| Compound | Space group | System | Theory | Remark | Result |
|---|---|---|---|---|---|
| hexagonal GaInO$_3$ | - | [11$\bar{2}$0]–[0001] shear strain: +1.12% | PET-OMAD-S (machine-learned potential) | - | E(ε) − E(0) 0.400 meV/atom; shear stress 0.998 GPa |
| B$_3$Ga$_2$N$_5$ | Cm | under biaxial strain of +1.5% in the (010) plane | PET-MAD-S 1.6 (machine-learned potential) | - | E(ε) − E(0) 7.552 meV/atom; average in-plane stress (tensile positive) 10.19 GPa |
| Ag$_6$Cu | C2/m | [100]–[010] shear strain: +5.4% | DFT (PBEsol) | - | E(ε) − E(0) 7.980 meV/atom; shear stress 3.047 GPa |
| aluminum tetraoxycarbide (Al$_4$CO$_4$) | Cmc2$_1$ | uniaxial strain ∥ [100]: -1% | MACE-MPA-0 (machine-learned potential) | - | E(ε) − E(0) 0.844 meV/atom; uniaxial stress (tension positive) -2.140 GPa |
| CuNi$_3$Pt$_4$ | P4/mmm | uniaxial strain ∥ [001]: +3% | EAM (force field) | - | E(ε) − E(0) 2.643 meV/atom; uniaxial stress (tension positive) 2.353 GPa |
| Cu$_5$Ta$_3$ | P4/mmm | under biaxial strain of +0.8% in the (001) plane | DFT (r2SCAN) | doubtful | E(ε) − E(0) 1.291 meV/atom |
| indium monoselenide (InSe) | C2/m | uniaxial strain ∥ [100]: +2% | HSE06+D3 | - | E(ε) − E(0) 2.487 meV/atom; uniaxial stress (tension positive) 1.325 GPa |
| AlGaTe$_2$ | P4/nmm | under biaxial strain of -1.5% in the (001) plane | DFT (PBEsol) | - | E(ε) − E(0) 5.136 meV/atom; average in-plane stress (tensile positive) -2.295 GPa |